{"formula": "Zr-doped layered hexagonal Al₀.₇₅Sc₀.₂₅N with charge-compensating cation vacancies (Zr on 6.25%, vacancies on 2.08% of cation sites), layers held flat", "case": "lattice-matched in plane to wurtzite (0001), biaxially strained by -2%, one SQS supercell (Al₃₂Sc₁₂Zr₃N₄₈)", "xc": "DFT-PBEsol", "remark": "not checked against measurements", "energy relative to the wurtzite film [meV per formula unit]": 275.2}